DFT results

At the r2SCAN meta-GGA level, Br diffusion in the fcc Rh matrix, away from grain boundaries (remark: this method missed its lab check) shows a relative stability of substitutional Br (energy above the lowest-energy Br state there) of 0.00 eV and an energy of the Br_Rh–V_Rh pair relative to the most stable Br state there of 0.70 eV.